Simulation summary

amorphous InGaZnO4 of low density (4.75 g/cm³), O atom (bonded to 2 Ga and 1 Zn; 2.84 Å from the defect) at an O vacancy holding one H (charge -1; as H on metal; the missing O was bonded to 2 In and 1 Ga; nearest metals Ga at 1.9 Å, In at 2.0 Å, In at 3.1 Å, Zn at 3.1 Å and In at 3.8 Å) by r²SCAN (remark: not checked against measurements; a learned potential made the glass; it may ionize in a larger cell; metals trap two of the electrons, and in HSE06 such forms are almost never as stable as charge +1; without the cell's charged background, about 0.2 eV higher per unit of positive charge; with the core hole its sign may differ) => initial-state O 1s binding-energy shift (relative to its element's mean in the defect-free film) 0.25 eV, initial-state O 1s binding-energy shift (relative to the same atom without the defect) 0.16 eV